Simulation summary

InNb$_{3}$O$_{9}$ (Cc, monoclinic) was studied in r²SCAN, where its shear modulus of elasticity equals 63 GPa and its modulus of elasticity in tension equals 161 GPa.